According to PBEsol ΔSCF on r²SCAN+rVV10 geometries, a surface Mo atom (bonded to H and 10 Mo; level with the adsorbate-free surface's top heavy atom; one of 3 alike) beside the adsorbed product of the step NH2* → NH* + H* (earlier: NH2 is adsorbed alone) on pristine Mo(110) (coverage 0.89 × 10¹⁴ cm⁻²) (remark: the product may have lower forms) has a BE(Mo 3d5/2) relative to the Fermi edge with single-line experimental calibration of 227.72 eV and a Mo 3d5/2 chemical shift referenced to the substrate's own Mo 3d5/2 line of -0.18 eV.

At the PBE0-D3(BJ)//ωB97X-D3(BJ) level, the gas-phase dissociative electron attachment e⁻ + Mo(NtBu)Br2 → Mo(NtBu)Br⁻ + Br (remark: not checked against measurements) shows a thermodynamic threshold energy at 0 K of 2.59 eV.